First-principles data

| Formula | Symmetry | Theory | Result | measured |
|---|---|---|---|---|
| GaAgSiSe₄ | #82 | r2SCAN+rVV10 | ΔE_hull 0.0 meV atom⁻¹; crystal binding energy relative to isolated atoms 3.63 eV atom⁻¹; ρ_calc 4.97 g/cc | GaAgSiSe4 (orthorhombic): density = 5.003 g/cm³ (180 K, calculated from X-ray cell) |
| Bi₂Pb₅Te₂Se₆ | #164 | r2SCAN+rVV10 | calculated lowest direct bandgap 0.56 eV; bandgap calculated with spin–orbit coupling (SOC) 0.08 eV | - |
| tungsten bronze BNN | #100 | r2SCAN shifted to the HSE06 gap | refractive index perpendicular to the c axis at 589 nm 2.24; refractive index nc at 589 nm 2.19 | NaBa2Nb5O15 (phase not stated): refractive index = 2.322 (single crystal, in the basal plane, 298 K), refractive index = 2.218 (single crystal, along c, 298 K) |
| RhSc₃O₆ | #148 | DFT-r2SCAN | electron effective mass 3.30 m_e | - |